Formula  Space group  Case  Functional  Remark  Result
Y4GaAlN6  C2/m  -  DFT (r2SCAN)  -  average electron effective mass 0.35 m_e
PtSi (platinum silicide)  P63/mmc, hexagonal  -  DFT (r2SCAN)  -  bulk modulus B0 198 GPa
O (oxygen)  Cmcm, orthorhombic  -  DD-RSH-CAM  -  calculated bandgap energy 2.52 eV
Sr2PtAuGa12  I4/mmm, tetragonal  biaxially strained by +1% in the (100) plane  hybrid DFT (HSE06)  -  calculated bandgap energy 0.00 eV
La6TiNbBi10  P-31m  -0.5% biaxial strain in the (0001) plane  DFT (PBEsol)  -  density of states within about 0.4 eV of the Fermi energy 0.571 states/eV per atom; mean biaxial stress (tension positive) -0.529 GPa
Pb3ZnTe4  P-43m, cubic  -  GFN1-xTB (tight binding)  without LO-TO splitting  highest optical phonon frequency at Γ 152 cm^-1
HfTiSSe2Te  Pm, monoclinic  [001]–[010] shear strain: +4.5%  r2SCAN+D3(BJ)  -  shear stress τ 1.921 GPa
ZrGeO4  I41/a  -1% biaxial strain in the (001) plane  HSEsol  -  calculated bandgap energy 5.78 eV
SbP3  R3, rhombohedral  -  MACE-MPA-0 (machine-learned potential)  -  ΔEf 0.11 eV/atom
ZrTa3Pt2Ge4  Cm, monoclinic  under uniaxial strain of -1% in the [001] direction  DFT (PBEsol)  -  calculated bandgap energy 0.00 eV
In7N2PAs4  Imm2, orthorhombic  -  PET-OMAD-S+D3(BJ) (machine-learned potential)  -  Debye temperature ΘD from the average sound velocity 258.5 K
C14H12N2O4  P-1, triclinic  at 3 gigapascals  r2SCAN+D3(BJ)  -  d_max from H to its first coordination shell 1.096 angstrom; dilatation ΔV/V -14.97 %